Relaxed structures from a DFT study of an ordered monolayer of the phosphonic acid C6H6F9O3P (R-PO(OH)2 → RPO3H* + ½ H2, R = 1H,1H,2H,2H-perfluorohexyl) on bare Pt(111)

They can include metastable forms, forms that only their symmetry keeps from distorting, and reference structures, such as a clean host or a free molecule. Many lattices were held, and may come from another functional. Learned potentials proposed many of the starting structures, and made any amorphous part.

A slab (6 C, 9 F, 5 H, 3 O, 1 P and 16 Pt atoms), relaxed in rev-vdW-DF2 with the first 8 atoms held:
40
Lattice="-5.5512 0 0 0 -4.8075 0 0 0 36" pbc="T T F"
Pt -2.776 -3.205 1
Pt 0 -3.205 1
Pt -4.163 -0.801 1
Pt -1.388 -0.801 1
Pt -4.163 -4.006 3.266
Pt -1.388 -4.006 3.266
Pt -2.776 -1.603 3.266
Pt 0 -1.603 3.266
Pt -4.063 -2.453 5.548
Pt -1.303 -2.484 5.532
Pt -5.462 -0.074 5.521
Pt -2.7 -0.054 5.622
Pt -5.288 -3.4 7.812
Pt -1.099 -0.995 7.828
Pt -2.478 -3.421 7.917
Pt -3.901 -1.005 7.924
O -2.273 -3.071 10.015
O -4.07 -1.149 10.1
H -4.365 -4.347 10.798
P -3.394 -2.364 10.789
O -4.489 -3.441 11.217
H -2.113 -0.785 11.907
C -2.695 -1.646 12.282
H -0.991 -3.002 12.537
H -3.536 -1.248 12.874
C -1.803 -2.557 13.135
H -2.386 -3.365 13.604
F -0.355 -0.745 13.666
C -1.187 -1.708 14.233
F -4.792 -2.99 14.627
F -2.181 -1.031 14.906
C -0.341 -2.488 15.283
F -1.099 -3.528 15.737
F -4.624 -0.649 16.092
C -5.401 -1.683 16.529
F -3.464 -3.033 17.017
F -0.93 -1.19 17.201
C -4.557 -2.477 17.58
F -5.298 -3.443 18.163
F -4.152 -1.608 18.536

A slab (6 C, 9 F, 5 H, 3 O, 1 P and 16 Pt atoms), relaxed in rev-vdW-DF2 with the first 8 atoms held:
40
Lattice="2.7756 4.8075 0 -2.7756 4.8075 0 0 0 36" pbc="T T F"
Pt 0 1.603 1
Pt -1.388 4.006 1
Pt 1.388 4.006 1
Pt 0 6.41 1
Pt 0 3.205 3.266
Pt -1.388 5.609 3.266
Pt 1.388 5.609 3.266
Pt 0 8.012 3.266
Pt -1.37 2.415 5.544
Pt 1.386 2.419 5.539
Pt 0.009 4.815 5.538
Pt 2.764 4.825 5.574
Pt -1.36 4.032 7.817
Pt 0.026 6.439 7.798
Pt 0.028 1.624 7.905
Pt 1.42 4.045 7.9
O 0.071 1.692 10.031
O 1.223 4.029 10.015
H 0.194 6.529 10.331
P 1.016 2.684 10.739
O -0.354 6.811 11.109
H -0.774 3.185 12.159
C 0.3 3.018 12.352
H 0.857 5.127 12.448
H 0.396 2.099 12.955
C 0.918 4.222 13.073
H 1.973 4.037 13.327
F -1.183 4.72 14.073
C 0.154 4.476 14.358
F 0.389 6.823 14.46
F 0.199 3.357 15.16
C 0.681 5.687 15.182
F 2.039 5.57 15.267
F -1.239 5.961 16.549
C 0.116 5.849 16.628
F 0.396 8.233 16.774
F 0.438 4.744 17.364
C 0.632 7.08 17.438
F -0.824 2.162 17.69
F -0.032 7.121 18.616

A slab (6 C, 9 F, 5 H, 3 O, 1 P and 16 Pt atoms), relaxed in rev-vdW-DF2 with the first 8 atoms held:
40
Lattice="-5.5512 0 0 0 -4.8075 0 0 0 36" pbc="T T F"
Pt -2.776 -3.205 1
Pt 0 -3.205 1
Pt -4.163 -0.801 1
Pt -1.388 -0.801 1
Pt -4.163 -4.006 3.266
Pt -1.388 -4.006 3.266
Pt -2.776 -1.603 3.266
Pt 0 -1.603 3.266
Pt -1.362 -2.458 5.526
Pt -4.12 -2.435 5.546
Pt -5.515 -0.054 5.521
Pt -2.759 -0.027 5.607
Pt -5.456 -3.331 7.797
Pt -1.271 -0.928 7.816
Pt -2.641 -3.349 7.919
Pt -4.073 -0.932 7.898
O -2.493 -3.026 10.049
O -4.225 -1.066 10.076
H -4.654 -4.358 10.567
P -3.702 -2.373 10.725
O -4.902 -3.415 10.841
C -3.277 -1.92 12.42
H -2.503 -1.135 12.364
H -4.991 -0.576 12.661
H -2.838 -2.802 12.917
H -5.273 -2.241 13.226
C -4.526 -1.435 13.172
F -3.291 -4.756 14.56
C -4.191 -1.004 14.586
F -0.359 -4.203 14.754
F -0.861 -1.501 15.248
F -3.592 -2.028 15.276
C -5.451 -0.535 15.377
C -5.266 -0.241 16.898
F -4.33 -4.069 17.041
F -1.558 -3.51 17.07
F -4.83 -1.372 17.524
C -1.001 -4.588 17.659
F -1.91 -0.777 17.705
F -0.655 -4.26 18.924

A slab (6 C, 9 F, 5 H, 3 O, 1 P and 20 Pt atoms), relaxed in rev-vdW-DF2 with the first 10 atoms held:
44
Lattice="-6.939 2.4037 0 0 -4.8075 0 0 0 36" pbc="T T F"
Pt -2.776 -3.205 1
Pt 0 -3.205 1
Pt -4.163 -0.801 1
Pt -1.388 -0.801 1
Pt -5.551 1.603 1
Pt -1.388 -4.006 3.266
Pt -5.551 -1.603 3.266
Pt -2.776 -1.603 3.266
Pt 0 -1.603 3.266
Pt -4.163 0.801 3.266
Pt -1.392 -2.404 5.533
Pt -5.532 -0.009 5.534
Pt -6.934 2.395 5.505
Pt -4.146 -2.39 5.561
Pt -2.784 0.022 5.603
Pt -6.913 -0.803 7.807
Pt -1.332 -0.801 7.82
Pt -5.556 1.605 7.803
Pt -2.722 -3.213 7.905
Pt -4.155 -0.796 7.901
O -2.597 -2.966 10.025
O -4.239 -0.924 10.08
H -4.783 0.602 10.607
P -3.779 -2.26 10.71
O -5.027 1.562 10.801
H -1.762 -0.382 11.807
H -1.109 -2.002 12.139
C -3.274 -1.877 12.394
C -1.862 -1.267 12.46
H -4.031 -1.191 12.812
H -3.318 -2.808 12.98
F -6.818 -1.655 13.45
F -6.198 1.039 13.7
C -1.577 -0.844 13.89
C -0.11 -0.399 14.171
F -2.402 0.216 14.231
F -1.869 -1.869 14.762
F -4.937 -0.949 15.258
F -4.352 -3.033 15.631
C -6.699 2.265 15.677
C -5.237 -2.067 15.958
F -0.609 -4.002 16.171
F -6.863 1.111 16.387
F -5.115 -1.795 17.275

A slab (6 C, 9 F, 5 H, 3 O, 1 P and 20 Pt atoms), relaxed in rev-vdW-DF2 with the first 10 atoms held:
44
Lattice="-6.939 2.4037 0 0 -4.8075 0 0 0 36" pbc="T T F"
Pt -2.776 -3.205 1
Pt 0 -3.205 1
Pt -4.163 -0.801 1
Pt -1.388 -0.801 1
Pt -5.551 1.603 1
Pt -1.388 -4.006 3.266
Pt -5.551 -1.603 3.266
Pt -2.776 -1.603 3.266
Pt 0 -1.603 3.266
Pt -4.163 0.801 3.266
Pt -4.17 -2.397 5.53
Pt -1.369 -2.408 5.538
Pt -2.774 -0.003 5.505
Pt -6.924 -2.386 5.564
Pt -5.562 0.028 5.594
Pt -2.769 -3.185 7.806
Pt -4.118 -0.775 7.814
Pt -1.402 -0.781 7.808
Pt -0.022 -3.174 7.899
Pt -5.524 1.627 7.9
O -0.12 -3.385 10.02
O -5.433 1.773 10.097
H -4.86 0.259 10.587
P -5.871 -1.681 10.699
O -4.609 -0.707 10.743
H -1.569 0.423 12.011
H -0.863 -1.206 12.082
C -6.36 -1.977 12.406
C -0.819 -0.199 12.529
H -5.586 -2.605 12.878
H -6.332 -1.001 12.916
F -2.943 -1.832 13.562
F -3.49 0.293 13.844
C -1.191 -0.283 13.998
C -2.658 -0.706 14.291
F -1.009 -3.861 14.59
F -0.365 -1.181 14.653
F -5.242 -1.55 15.327
C -2.971 -0.998 15.806
F -2.607 -2.279 16.085
C -4.474 -0.846 16.194
F -4.862 0.446 16.176
F -2.257 -0.162 16.612
F -4.665 -1.335 17.437

A slab (6 C, 9 F, 5 H, 3 O, 1 P and 20 Pt atoms), relaxed in rev-vdW-DF2 with the first 10 atoms held:
44
Lattice="-6.939 2.4037 0 0 -4.8075 0 0 0 36" pbc="T T F"
Pt -2.776 -3.205 1
Pt 0 -3.205 1
Pt -4.163 -0.801 1
Pt -1.388 -0.801 1
Pt -5.551 1.603 1
Pt -1.388 -4.006 3.266
Pt -5.551 -1.603 3.266
Pt -2.776 -1.603 3.266
Pt 0 -1.603 3.266
Pt -4.163 0.801 3.266
Pt -4.158 -2.414 5.505
Pt -5.557 -0.001 5.538
Pt -2.758 -0.008 5.528
Pt -0.007 -4.784 5.605
Pt -1.369 -2.389 5.558
Pt -2.776 -3.205 7.796
Pt -4.132 -0.805 7.804
Pt -5.492 1.602 7.828
Pt -6.875 -0.807 7.919
Pt -1.364 -0.795 7.89
O -1.513 -0.942 10.079
O -6.817 -0.574 10.067
H -2.124 0.553 10.489
O -2.383 -3.283 10.598
P -1.116 -2.31 10.674
H -6.223 1.836 12.093
C -0.889 -2.06 12.443
F -4.788 -0.199 12.572
H -1.849 -1.642 12.781
H -0.835 -3.061 12.896
C -6.661 1.239 12.911
C -5.546 0.419 13.541
F -4.052 -2.555 13.718
H -0.087 -0.464 13.676
F -2.599 -0.005 14.174
F -6.08 -0.58 14.344
C -4.601 1.247 14.468
C -3.431 0.478 15.153
F -1.909 -2.491 15.496
F -5.369 1.79 15.464
F -3.934 -0.56 15.876
C -2.52 -3.517 16.132
F -1.56 0.455 16.598
F -3.22 -3.039 17.178

A slab (6 C, 9 F, 5 H, 3 O, 1 P and 24 Pt atoms), relaxed in rev-vdW-DF2 with the first 12 atoms held:
48
Lattice="-8.3268 0 0 0 -4.8075 0 0 0 36" pbc="T T F"
Pt -5.551 -3.205 1
Pt -2.776 -3.205 1
Pt 0 -3.205 1
Pt -6.939 -0.801 1
Pt -4.163 -0.801 1
Pt -1.388 -0.801 1
Pt -6.939 -4.006 3.266
Pt -4.163 -4.006 3.266
Pt -1.388 -4.006 3.266
Pt -5.551 -1.603 3.266
Pt -2.776 -1.603 3.266
Pt 0 -1.603 3.266
Pt -6.939 -2.419 5.514
Pt -4.156 -2.414 5.537
Pt -5.548 -0.011 5.515
Pt -0.009 -0.023 5.548
Pt -2.762 -4.802 5.597
Pt -1.395 -2.407 5.56
Pt -8.289 -3.228 7.81
Pt -5.573 -3.234 7.83
Pt -6.918 -0.83 7.834
Pt -4.205 -0.829 7.821
Pt -2.81 -3.246 7.885
Pt -1.362 -0.825 7.898
O -2.939 -3.01 9.985
O -1.32 -0.944 10.073
H -0.773 -4.203 10.665
P -1.799 -2.271 10.708
O -0.555 -3.245 10.886
H -3.844 -0.341 11.529
H -4.541 -1.96 11.753
C -3.849 -1.224 12.191
C -2.446 -1.838 12.332
F -6.055 -4.226 12.603
H -1.738 -1.139 12.802
H -2.476 -2.747 12.95
F -6.602 -1.519 13.057
C -4.384 -0.802 13.546
C -5.899 -0.432 13.515
F -0.244 -4.089 13.76
F -3.696 -4.499 14.018
F -4.193 -1.797 14.474
C -6.546 -4.786 14.868
C -8.11 -4.744 14.858
F -0.302 -1.186 14.861
F -6.106 -3.534 15.169
F -6.184 -0.82 15.878
F -0.217 -4.098 15.958

A slab (6 C, 9 F, 5 H, 3 O, 1 P and 24 Pt atoms), relaxed in rev-vdW-DF2 with the first 12 atoms held:
48
Lattice="-1.3878 7.2112 0 -5.5512 0 0 0 0 36" pbc="T T F"
Pt -5.551 1.603 1
Pt -2.776 1.603 1
Pt -4.163 4.006 1
Pt -1.388 4.006 1
Pt -5.551 6.41 1
Pt -2.776 6.41 1
Pt -4.163 0.801 3.266
Pt -1.388 0.801 3.266
Pt -5.551 3.205 3.266
Pt -2.776 3.205 3.266
Pt -4.163 5.609 3.266
Pt -1.388 5.609 3.266
Pt -1.387 2.372 5.542
Pt -5.528 4.774 5.547
Pt -2.78 4.783 5.544
Pt -1.383 7.171 5.52
Pt -4.152 2.381 5.562
Pt -4.165 7.208 5.581
Pt -5.557 1.523 7.808
Pt -1.393 3.956 7.809
Pt -2.764 6.34 7.849
Pt -2.765 1.495 7.911
Pt -4.186 3.962 7.899
Pt -5.577 6.344 7.859
O -2.682 1.716 10.008
O -4.097 3.909 10.005
H -5.596 1.484 10.332
P -3.732 2.594 10.726
O -5.046 1.767 11.108
H -1.259 4.024 11.579
H -2.638 5.109 11.9
C -3.061 3.014 12.336
C -2.106 4.214 12.26
H -2.547 2.117 12.716
F -5.162 5.667 12.944
H -3.908 3.23 13.005
F -1.478 6.836 13.216
C -1.547 4.495 13.643
C -6.277 5.817 13.738
F -0.723 3.456 14.042
F -2.513 0.302 14.448
F -2.569 4.569 14.567
F -4.357 1.414 14.892
C -5.822 6.242 15.174
C -3.601 0.352 15.253
F -5.066 5.243 15.712
F -1.371 6.439 15.958
F -3.186 0.528 16.524

A slab (6 C, 9 F, 5 H, 3 O, 1 P and 24 Pt atoms), relaxed in rev-vdW-DF2 with the first 12 atoms held:
48
Lattice="-8.3268 0 0 0 -4.8075 0 0 0 36" pbc="T T F"
Pt -5.551 -3.205 1
Pt -2.776 -3.205 1
Pt 0 -3.205 1
Pt -6.939 -0.801 1
Pt -4.163 -0.801 1
Pt -1.388 -0.801 1
Pt -6.939 -4.006 3.266
Pt -4.163 -4.006 3.266
Pt -1.388 -4.006 3.266
Pt -5.551 -1.603 3.266
Pt -2.776 -1.603 3.266
Pt 0 -1.603 3.266
Pt -6.927 -2.425 5.538
Pt -1.39 -2.418 5.516
Pt -8.325 -0.018 5.512
Pt -2.782 -0.013 5.545
Pt -4.172 -2.397 5.605
Pt -5.538 -0.003 5.555
Pt -2.719 -3.236 7.833
Pt -0.007 -3.236 7.822
Pt -6.962 -0.828 7.799
Pt -1.355 -0.832 7.836
Pt -5.549 -3.23 7.883
Pt -4.106 -0.843 7.909
O -4.042 -0.604 10.048
O -5.679 -3.375 10.055
H -6.265 -1.871 10.507
P -5.264 -4.731 10.672
O -6.524 -0.904 10.651
H -3.344 -2.969 11.947
F -2.021 -0.36 12.182
C -4.979 -4.384 12.419
H -5.869 -3.809 12.717
C -3.712 -3.589 12.782
H -5.035 -0.524 12.975
C -2.58 -4.494 13.24
F -0.985 -2.749 13.16
F -7.926 -0.283 13.403
H -3.941 -2.91 13.618
C -1.455 -3.726 13.997
F -3.062 -0.644 14.126
C -0.231 -4.554 14.489
F -6.957 -2.743 14.576
F -2.025 -3.142 15.1
C -7.474 -3.768 15.3
F -0.66 -0.748 15.309
F -6.461 -4.624 15.587
F -7.967 -3.284 16.454
